Computed values

Task: estimate the r2SCAN+U result for KLi2FeF6 in R3 (remark: the magnetic order is undecided).
Answer: largest atomic magnetic moment 4.09 μ_B, magnetisation μ0M 0.47 T and energy by which FM order is favored over the best competing order 0.0 meV per magnetic atom